Calculated properties

Calculations on BaNiS3 (P63/mmc) with PET-OMAD-S (machine-learned potential) yield a volume of 20 Å³/atom. With GAM, we obtain for BaRaSe2 (P4/mmm) (1 + 1 superlattice) a volume of 40 Å³/atom.